According to DFT (PBEsol), Mo substituting for Al at the Σ5 (210)[001] symmetric tilt grain boundary in L12 Al3Sc (0.89 solute atoms per nm²) (remark: not checked against measurements) has a segregation energy from the same sort of site in bulk Al3Sc (negative if bound) at the most stable site of -0.79 eV.